{"formula": "GeSe in non-crystalline form", "case": "reaction Ge-Se + HF → Ge-F + H-Se of one molecule with one Ge-Se bond, one typical bond, r = 2.4 Å, θ(Ge–Se–Ge) = 98°, nearest neighbors of attacked Ge: 4 Se, of leaving Se: 2 Ge", "xc": "transition-state theory on r2SCAN+rVV10", "remark": "not checked against measurements; a learned potential made the glass; the highest of 2 saddles; no tunnelling or back reaction", "log10 of the prefactor in s⁻¹ (including the zero-point term, 25 °C)": 14.1, "log10 of the rate constant in s⁻¹ (once the molecule is beside the bond, 400 °C)": 3.1, "log10 of the rate per bond in s⁻¹ (in equilibrium with the gas at 1 bar, 400 °C)": -1.9, "log10 of the prefactor in s⁻¹ (including the zero-point term, 400 °C)": 13.2, "log10 of the rate constant in s⁻¹ (once the molecule is beside the bond, 900 °C)": 7.1, "log10 of the rate per bond in s⁻¹ (in equilibrium with the gas at 1 bar, 900 °C)": 1.6}
{"formula": "hydrogenated amorphous silicon carbonitride (a-SiCN:H, 21 at.% H, Si46N32C26H28 cell)", "case": "reaction Si-N + H2 → Si-H + H-N of one molecule with one Si-N bond, a single 1.81 Å bond taken as typical, Si under attack has 3 Si–N and 1 Si–C bonds, leaving N bridges 3 Si with angles of 113° and 121° to the attacked bond", "xc": "transition-state theory on r2SCAN+rVV10", "remark": "not checked against measurements; the glass is a bond-switching model; other bonds change too; no tunnelling or back reaction", "log10 of the prefactor in s⁻¹ (including the zero-point term, 25 °C)": 12.7, "log10 of the prefactor in s⁻¹ (including the zero-point term, 400 °C)": 12.4, "log10 of the prefactor in s⁻¹ (including the zero-point term, 900 °C)": 12.2}